First-principles data

Task: estimate the MACE-MPA-0 (machine-learned potential) result for Zn3TeO6 (R3).
Answer: compression modulus 144 GPa

Q: What does PET-OMAD-S (machine-learned potential) give for C4 Nb1 Ta2 V1 (Pmm2, orthorhombic)?
A: The compression modulus is 291 GPa.

Task: estimate the MACE-MPA-0 (machine-learned potential) result for L21 TmAu2In.
Answer: compression modulus 89 GPa

Task: estimate the PBE result for tungsten triselenide (Pm-3m, cubic).
Answer: compression modulus 76 GPa

Task: estimate the PET-OMAD-S+D3(BJ) (machine-learned potential) result for indium(II) sulfide (C2/m, monoclinic).
Answer: compression modulus 57 GPa

Task: estimate the PBE result for γ′-Fe4C.
Answer: compression modulus 236 GPa

Q: What does GFN1-xTB (tight binding) give for Al3 As1 P2 (Cc, monoclinic)?
A: The compression modulus is 69 GPa.

Q: What does PET-OMat-S+D3(BJ) (machine-learned potential) give for TlGaSSe (P-6m2)?
A: The compression modulus is 29 GPa.